DFT results

formula  space group  system  functional  remark  dopant segregation energy at the site closest to the fault plane, taken from the side of the polar fault with the lower dopant energy, negative values meaning segregation is favored [eV]
GaAs  F-43m  Ti solute atom at an Ga lattice site, coherent TB on (111),, a rotation twin, charge +1  r2SCAN (VASP)  not checked against measurements; uncertain by about 0.005 eV from the potential step across the fault  -0.069